zinc-blende InP [F$\bar{4}$3m], S–vacancy complex ($\mathrm{S_{P}}$–$\mathrm{V_{In}}$), charge-state-specific ground-state geometry / HSE / change in charged-state formation energy at E$_F$ = VBM, q = -1, hydrostatic ΔV/V = -1.5% -97 meV / change in charged-state formation energy at E$_F$ = VBM, q = -1, hydrostatic ΔV/V = +1.5% 70 meV / strain-induced change in formation energy of the defect in charge state -1 with the Fermi level at the valence band maximum, most favourable orientation, (001) biaxial strain of -2% -253 meV / strain-induced change in formation energy of the defect in charge state -1 with the Fermi level at the valence band maximum, most favourable orientation, (001) biaxial strain of +2% -87 meV / strain-induced shift in formation energy for the lowest-energy defect orientation, uniaxial stress along [110], -1% strain, q = -1, E$_F$ = E$_{VBM}$ -106 meV / strain-induced shift in formation energy for the lowest-energy defect orientation, uniaxial stress along [110], +1% strain, q = -1, E$_F$ = E$_{VBM}$ -26 meV
Ta(110) with a terrace F coverage of 3.3 nm⁻², etch step *TaF + *F → TaF2(g) (the Ta is an adatom, and takes F from the terrace), lateral cell area of 1.23 nm² / RPBE//r2SCAN+rVV10 (remark: not checked against measurements; a higher saddle may lie on the way; its electronic state is in doubt) / reaction barrier 0.54 eV
VSi$_2$ [P6$_2$22], O trapped at a vacancy of V, O coordinated by 3 Si / RPBE on rescaled r2SCAN geometries (remark: not checked against measurements) / interstitial O–vacancy binding energy without zero-point correction (positive = attractive) 1.75 eV / O–vacancy binding energy (relative to interstitial O, positive for attraction, with r2SCAN ZPE correction) 1.78 eV
F_O defect in a-In-Ga-Zn-O with a cation ratio of In:Ga:Zn = 2:1:1, original O-site coordination: 1 Zn + 3 In at 1.98, 2.07, 2.15 and 2.28 Å, respectively / HISS (remark: a learned potential made the glass; not checked against measurements; one site in one model) / Fermi level, counted upwards from the conduction band minimum, at which the ion takes two electrons and parts into a neutral O vacancy and a distant ion (charge +1) 0.27 eV
rutile (TiO$_2$), Tc atom occupying a Ti lattice site, charge +2, spin 1/2, about C2 symmetry, nucleus: O with 1 Tc at 1.89 Å and 2 Ti at 2.04 to 2.07 Å, 1.89 Å from the atom with the most spin, mean of 4 alike / HSE / ¹⁷O HFC principal value A$_{ii}$ (lowest in magnitude) 7.60 MHz / intermediate-magnitude principal value of the ¹⁷O hyperfine tensor 14.4 MHz / largest-magnitude principal value of the ¹⁷O hyperfine tensor -22.2 MHz / core-polarization contribution to the ¹⁷O isotropic hyperfine coupling constant 5.04 MHz
gaseous InHMe, name: hydrido(methyl)indium / binary-encounter-Bethe (BEB) theory on Hartree-Fock orbitals with an ωB97M-V threshold (remark: this method missed its lab check) / peak electron-impact total ionization cross section (TICS) 7.99 Å²
α-quartz SiO$_2$, Zr–O complex ($\mathrm{Zr_{Si}}$–$\mathrm{O_{i}}$), charge-state-specific ground-state geometry / HSE (remark: depends on the cell's size; not checked against measurements) / change in charged-state formation energy at E$_F$ = VBM, q = -2, hydrostatic ΔV/V = -1.5% 138 meV / change in charged-state formation energy at E$_F$ = VBM, q = -2, hydrostatic ΔV/V = +1.5% -148 meV / ΔE$_{form}$ (-2% biaxial strain, (001) plane, q = -2, E$_F$ at VBM) 347 meV / strain-induced shift in formation energy for the lowest-energy defect orientation, uniaxial stress along [100], -1% strain, q = -2, E$_F$ = E$_{VBM}$ 0 meV / strain-induced shift in formation energy for the lowest-energy defect orientation, uniaxial stress along [100], +1% strain, q = -2, E$_F$ = E$_{VBM}$ -168 meV
H$_3$PO$_4$ + SiF$_3$(OHf(OH)$_3$) → SiF$_3$(OP(O)(OH)$_2$) + Hf(OH)$_4$ (aqueous phase), 1 molar in pure water, molecules treated as undissociated, explicit solvent omitted / PBE0-D3(BJ)/SMD//B3LYP-D4 (remark: checked against only a few measurements) / reaction Gibbs energy Δ$_r$G at 25 °C 52.3 kJ/mol
bare MgO(100), band of the antisymmetric deformation of CH3 bonded to N (mixed with the antisymmetric deformation of CH3 bonded to Si; 4 modes per cell) at the reacting site after the step SiMe3(NMe2) → SiMe3* + NMe2*, 1.4 nm² cell / rev-vdW-DF2 (remark: such values missed their lab check in r2SCAN+rVV10; the product may have lower forms) / harmonic band position averaged over modes with intensities as weights 1446 1/cm
atomic H adsorbate on the Si termination of TaSi$_2$(10$\bar{1}$2) after preadsorption of CH$_3$O to a surface density of 7.9 per nm², simulation cell of 1.53 nm² in the surface plane / rev-vdW-DF2 (remark: the surface itself rearranges; the layer rearranges into a lower form than its reference; the layer has a lower arrangement that the search missed; the search may have missed a lower arrangement of the layer; may include a further rebuilding of the surface) / q$_{ads}$ (Bader) -0.52 e / work function change upon adsorption, ΔΦ -0.04 eV / highest harmonic vibrational frequency of the adsorbate 1571 1/cm
wurtzite-structure ZnO with 8.33% cation-site occupancy by scandium and 4.17% charge-compensating metal-site vacancies, unstressed single-domain crystal, disorder represented by a single Zn$_{42}$Sc$_4$O$_{48}$ quasirandom cell / r²SCAN (remark: not checked against measurements) / elastic constant C$_{11}$ 186 GPa / elastic constant C$_{12}$ 117 GPa / elastic constant C$_{13}$ 97 GPa / elastic constant C$_{33}$ 154 GPa / elastic constant C$_{44}$ 38 GPa
reaction AlH3(N(CH3)3)* → AlH3* + N(CH3)3* on Rh(111) precovered with 2.5 Me-amd per nm², 1.57 nm² cell, Me-amd: N,N'-dimethylacetamidinate / harmonic transition-state theory on RPBE//rev-vdW-DF2 (remark: it may split as it lands; no saddle, and the path may rise further; may be too fast, as any rise to the separated fragments isn't counted) / log10(k$_1$/s⁻¹), forward step, T = 200 °C 13.0 / log10(k$_1$/s⁻¹), forward step, T = 300 °C 13.1 / log10(k$_1$/s⁻¹), forward step, T = 400 °C 13.1